Calculated properties

Compound; Space group; System; Theory; Remark; Result
Cu₂Hf; P6/mmm, hexagonal; (0001)-plane biaxial strain: +0.75%; DFT (r2SCAN); doubtful; E_strain 1.457 meV/atom
CdPb₃Te₄; Pmmm, orthorhombic; (001)-plane biaxial strain: +1%; DFT (PBEsol); -; "E_strain 1.768 meV/atom; mean in-plane normal stress in the tension-positive convention 0.872 GPa"
BeTe; F-43m; +0.75% uniaxial strain along [001]; GFN1-xTB (tight binding); -; "E_strain 0.395 meV/atom; uniaxial stress σ (positive in tension) 0.796 GPa"
CsI₂; C2/m, monoclinic; +2% equibiaxial strain in (100), other strain components zero; DFT (LDA); -; "E_strain 3.329 meV/atom; mean in-plane normal stress in the tension-positive convention 0.538 GPa"
BeSe; P42/mnm; +2% uniaxial strain along [001], other dimensions held; SCAN; -; "E_strain 3.526 meV/atom; uniaxial stress σ (positive in tension) 3.161 GPa"
ordered In₀.₄Al₀.₆As₀.₄Sb₀.₆; R3m, rhombohedral; (0001)-plane biaxial strain: -4.5%; DFT (r2SCAN); -; "E_strain 49.23 meV/atom; mean in-plane normal stress in the tension-positive convention -6.398 GPa"
HgYCsF₆; P312, trigonal; under uniaxial strain of +2% in the [0001] direction, other dimensions fixed; DFT (PBEsol); -; "E_strain 0.532 meV/atom; uniaxial stress σ (positive in tension) 0.379 GPa"
Ta₂O₅; Cmmm, orthorhombic; +3.6% equibiaxial strain in (100), other strain components zero; vdW-DF-cx; -; "E_strain 59.42 meV/atom; mean in-plane normal stress in the tension-positive convention 17.54 GPa"
ordered Rb₂Se₀.₅Te₀.₅; R-3m, rhombohedral; (11-20)-plane biaxial strain: -3.6%; vdW-DF3-opt1; -; "E_strain 8.738 meV/atom; mean in-plane normal stress in the tension-positive convention -0.880 GPa"
ordered In₀.₅Ga₀.₂₅Al₀.₂₅As₀.₇₅P₀.₂₅; Cm, monoclinic; (001)-plane biaxial strain: -2%; DFT (r2SCAN); -; "E_strain 7.744 meV/atom; mean in-plane normal stress in the tension-positive convention -2.549 GPa"
Sn₃Pb₃S₄Se₂; P3m1, trigonal; +1% [0001] uniaxial strain; N12; -; "E_strain 0.096 meV/atom; uniaxial stress σ (positive in tension) 0.328 GPa"
Ga₄N₃As; P3m1, trigonal; -3% [1-100] uniaxial strain; PET-MAD-S 1.6 (machine-learned potential); -; "E_strain 6.156 meV/atom; uniaxial stress σ (positive in tension) -4.894 GPa"